Formula  Symmetry  System  Functional  Remark  Result
polar orthorhombic (Pca21) HfO2 with Sr on 3.12% of the cation sites and compensating vacancies on 1.56% of the O sites  -  (001) film at -2% biaxial strain, one quasi-random Hf31SrO63 cell, uniform polarization reversal with oxygen crossing the cation planes, through Pbcm  r2SCAN+rVV10  this method missed its lab check; real films switch at far lower fields  intrinsic coercive field from the path's steepest slope (forward) 21.7 MV/cm; intrinsic coercive field from the path's steepest slope (backward) 20.6 MV/cm
substitutional hydrogen on an oxygen site (H_O) in amorphous In2O3  -  -  HSE06  a learned potential made the glass; not checked against measurements; in r2SCAN it would probably ionise first at most sites  standard deviation over sites of the lowest single-hop barrier (charge +1, H moves among the metals) 0.61 eV
TiSb2  #140  cell and coordinates from the r²SCAN meta-GGA  r2SCAN + SOC + Boltzmann transport with a constant mean free path  not checked against measurements  transverse orbital magnetoresistance Δρ/ρ (averaged over three axes, with field times mean free path at 100 T nm) 2.6 %; transverse orbital magnetoresistance Δρ/ρ (averaged over three axes, with field times mean free path at 1000 T nm) 97 %; longitudinal orbital magnetoresistance Δρ/ρ (averaged over three axes, with field times mean free path at 100 T nm) 1.8 %; longitudinal orbital magnetoresistance Δρ/ρ (averaged over three axes, with field times mean free path at 1000 T nm) 35 %
gas-phase reaction SiH2(NMe2)2 → Si(NMe2)2 + H2  -  -  PBE0-D3(BJ)  -  magnitude of the transition state's imaginary frequency 1255 cm-1; shortest Si-H distance in the transition state (breaking bond) 1.519 Å; longest Si-H distance in the transition state (breaking bond) 1.740 Å; H-H distance in the transition state (forming bond) 1.137 Å
bare, unpassivated (100) TiN  -  Al atom (bonded to 2 C and Cl, and to N of the surface) of intact adsorbed AlMe2Cl, surface coverage 0.86 nm⁻²  PBEsol ΔSCF on r2SCAN+rVV10 geometries  not checked against measurements  core-level Al 2p3/2 binding-energy shift (relative to Al bonded to 2 C and Cl in gaseous AlMe2Cl, after adding the adsorbate-free surface's work function) -3.63 eV
Ru  P63/mmc  free-standing 0.41 nm thick (11-20) film, 3 atomic layers, 300 K, current along [1-100]  r²SCAN  not checked against measurements; magnetic here, unlike the bulk, perhaps spuriously; functionals differ widely on its moments; very sensitive to the Fermi level  ballistic conductance per width (Fermi level shifted by -0.2 eV) 3.35 G₀/nm; ballistic conductance per width (Fermi level shifted by -0.1 eV) 3.30 G₀/nm; ballistic conductance per width (Fermi level shifted by +0.1 eV) 5.24 G₀/nm; ballistic conductance per width (Fermi level shifted by +0.2 eV) 6.60 G₀/nm
reaction Al(dmap)(CH3)* → Al(dmap)* + CH3* on Al/Ni-terminated NiAl(110)  -  dmap: 1-dimethylamino-2-propoxide  rev-vdW-DF2  this method puts whole depositions too far uphill  reaction energy (each species adsorbed separately) 0.81 eV
W  #229  freestanding [110]-oriented nanowire, 1.28 nm in diameter,, 36 atoms/cell  r²SCAN  -  share of the bulk's bonds lost in the ideal cut (bonds of up to 3.3 Å) 22 %; share of undercoordinated atoms in the ideal cut 67 %